| Crystal | Case | Functional | Remark | E − E_ref (ref.: bulk monoclinic P21/c with isolated H2O at 0 K) [meV per cation] |
|---|---|---|---|---|
| a free-standing (110) film of 8 cation layers cut from monoclinic (P21/c) HfO2 | with 5 H2O taken up on each face per 38 Å² cell | r2SCAN+rVV10 | not checked against measurements | -269.3 |